At the PBEsol level, tetragonal potassium lanthanum tin oxide KLaSn2O6 in P4/mmm (uniaxial strain ε = -1.2% along [100]) shows an energy relative to the unstrained cell of 1.699 meV/atom and a uniaxial stress, positive in tension of -3.226 GPa.

At the r²SCAN level, rhombohedral ordered Hg0.25Zn0.75S0.25Te0.75 in R3m ((0001) in-plane biaxial strain of +1.5%, no out-of-plane cell relaxation) shows an energy relative to the unstrained cell of 4.129 meV/atom and a mean in-plane stress, positive in tension of 1.609 GPa.

At the MACE-MPA-0+D3(BJ) (machine-learned potential) level, monoclinic scandium bismuth oxide ScBiO3 in Cc (uniaxial strain ε = +0.75% along [001]) shows an energy relative to the unstrained cell of 0.408 meV/atom and a uniaxial stress, positive in tension of 1.269 GPa.

At the PET-OMAD-S (machine-learned potential) level, rhombohedral lead silicide Pb3Si13 in R3m (uniaxial strain ε = +3% along [0001]) shows an energy relative to the unstrained cell of 6.860 meV/atom and a uniaxial stress, positive in tension of 3.275 GPa.

At the PET-OMat-S (machine-learned potential) level, Sc8Fe3RuPd4 in I4/mmm (+0.5% uniaxial strain along [001]) shows an energy relative to the unstrained cell of 0.130 meV/atom and a uniaxial stress, positive in tension of 0.491 GPa.

At the GFN1-xTB (tight binding) level, monoclinic ordered GaP0.6As0.4 in C2 ((010) in-plane biaxial strain of -3%, no out-of-plane cell relaxation) shows an energy relative to the unstrained cell of 19.80 meV/atom and a mean in-plane stress, positive in tension of -4.970 GPa.

According to HISS+SOC, monoclinic barium silver antimonide Ba3Ag2Sb4 in C2/m (strained +3% in shear between [001] and [010]) has an energy relative to the unstrained cell of 1.384 meV/atom and a shear stress of 0.441 GPa.

According to EAM (force field), MgZr2Pt9 in P4/mmm (-1% biaxial strain in the (110) plane) has an energy relative to the unstrained cell of 0.480 meV/atom and a mean in-plane stress, positive in tension of -0.436 GPa.

According to PET-OMAD-S+D3(BJ) (machine-learned potential), Hf2SnGeO8 in I-4m2 (+1.5% shear strain between [110] and [001]) has an energy relative to the unstrained cell of 0.572 meV/atom and a shear stress of 1.032 GPa.

At the r²SCAN+D3(BJ) level, monoclinic ordered Hf0.25Zr0.75S2 in C2/m (strained +5.4% in shear between [010] and [100]) shows an energy relative to the unstrained cell of 3.093 meV/atom and a shear stress of 0.801 GPa.

At the PBEsol level, orthorhombic Ti-Mn-Ru compound Ti4Mn3Ru in Pmmm ((001) in-plane biaxial strain of -2.4%, no out-of-plane cell relaxation) (remark: doubtful) shows an energy relative to the unstrained cell of 20.68 meV/atom.

According to PBEsol, trigonal barium gold zinc phosphide Ba3Au2Zn2P4 in P-3m1 (-1% (0001) biaxial strain) (remark: doubtful) has an energy relative to the unstrained cell of 2.082 meV/atom.

According to rev-vdW-DF2, trigonal BiS (bismuth monosulfide) in P-3m1 (strained +1.2% in shear between [1-100] and [0001]) has an energy relative to the unstrained cell of 0.288 meV/atom and a shear stress of 0.275 GPa.

At the PET-OMAD-S (machine-learned potential) level, HfZr7 in Immm (-1.2% biaxial strain in the (100) plane) shows an energy relative to the unstrained cell of 3.455 meV/atom and a mean in-plane stress, positive in tension of -2.093 GPa.

At the PBEsol level, SnPb2Si13 in P-42m (+2.4% biaxial strain in the (001) plane) shows an energy relative to the unstrained cell of 10.02 meV/atom and a mean in-plane stress, positive in tension of 2.854 GPa.

At the EAM (force field) level, rhombohedral W-Co-Ni compound W2Co3Ni3 in R32 ((0001) in-plane biaxial strain of +2.25%, no out-of-plane cell relaxation) shows an energy relative to the unstrained cell of 15.21 meV/atom and a mean in-plane stress, positive in tension of 8.091 GPa.

According to PET-OMat-S (machine-learned potential), TiP-type HfAs (+2% (0001) biaxial strain) has an energy relative to the unstrained cell of 7.623 meV/atom and a mean in-plane stress, positive in tension of 3.020 GPa.

At the SevenNet-0 (machine-learned potential) level, a two-dimensional crystal of ordered SnSe0.5Te0.5 (biaxially strained in plane by -1%) shows an energy relative to the unstrained cell of 1.381 meV/atom and a mean in-plane stress, positive in tension of -0.454 N/m.

According to PET-OMAD-S (machine-learned potential), cubic perovskite BaNbO3 ((110) in-plane biaxial strain of +2%, no out-of-plane cell relaxation) has an energy relative to the unstrained cell of 13.34 meV/atom and a mean in-plane stress, positive in tension of 7.510 GPa.

According to PBEsol, Co5Ge3 in Cmmm (+2.4% biaxial strain in the (010) plane, other dimensions held) (remark: doubtful) has an energy relative to the unstrained cell of 19.24 meV/atom.

According to r²SCAN, ZnSnP14 in Pnma (-1.5% uniaxial strain along [010]) has an energy relative to the unstrained cell of 2.819 meV/atom and a uniaxial stress, positive in tension of -2.835 GPa.

According to LDA, gray As in R-3m (-1% uniaxial strain along [1-100]) has an energy relative to the unstrained cell of 0.586 meV/atom and a uniaxial stress, positive in tension of -1.035 GPa.

According to PBEsol, triclinic Mn-Fe-Pt-Ni compound Mn5FePt2Ni8 in P-1 (-2% (001) biaxial strain) (remark: doubtful) has an energy relative to the unstrained cell of 10.81 meV/atom.

At the r²SCAN level, HgZn3S3Te in R3m (-0.8% biaxial strain in the (0001) plane) shows an energy relative to the unstrained cell of 1.130 meV/atom and a mean in-plane stress, positive in tension of -0.945 GPa.

At the r²SCAN level, monoclinic lanthanum silver sulfide La4AgS7 in C2/m (-1.2% (010) biaxial strain) shows an energy relative to the unstrained cell of 2.463 meV/atom and a mean in-plane stress, positive in tension of -1.260 GPa.

According to MACE-MPA-0 (machine-learned potential), rhombohedral cesium iridium fluoride CsIrF6 in R-3m (uniaxial strain ε = -0.75% along [0001]) has an energy relative to the unstrained cell of 0.101 meV/atom and a uniaxial stress, positive in tension of -0.205 GPa.

According to MACE-MPA-0 (machine-learned potential), trigonal Bi2O3 (bismuth(III) oxide) in P31c (-2.4% (0001) biaxial strain) has an energy relative to the unstrained cell of 5.611 meV/atom and a mean in-plane stress, positive in tension of -2.364 GPa.

According to SevenNet-0 (machine-learned potential), orthorhombic ruthenium palladium nickel boride RuPdNi2B2 in Fmm2 (-2.4% (010) biaxial strain) has an energy relative to the unstrained cell of 9.733 meV/atom and a mean in-plane stress, positive in tension of -6.369 GPa.

At the rev-vdW-DF2 level, monoclinic HfSn4S8Se2 in C2/m ((001) in-plane biaxial strain of +3%, no out-of-plane cell relaxation) shows an energy relative to the unstrained cell of 14.36 meV/atom and a mean in-plane stress, positive in tension of 3.136 GPa.

At the PBEsol level, PbGeSi4N8 in I-4 (+3% shear strain between [100] and [001]) shows an energy relative to the unstrained cell of 4.274 meV/atom and a shear stress of 4.221 GPa.

According to rigid-ion Morse (force field), cubic NiO (nickel(II) oxide) in Fm-3m (+0.8% (001) biaxial strain) (remark: not the ground state) has an energy relative to the unstrained cell of 1.355 meV/atom and a mean in-plane stress, positive in tension of 2.884 GPa.

According to GFN1-xTB (tight binding), monoclinic lead titanium oxide PbTi3O7 in P21/m (under uniaxial strain of -3% in the [100] direction, other dimensions fixed) has an energy relative to the unstrained cell of 6.456 meV/atom and a uniaxial stress, positive in tension of -6.695 GPa.